{"compound": "fcc Ni(100) on orthorhombic CaH2(100)", "method": "r2SCAN+rVV10", "minimum interfacial distance [Å]": 1.63, "interface dipole barrier [eV]": 2.19}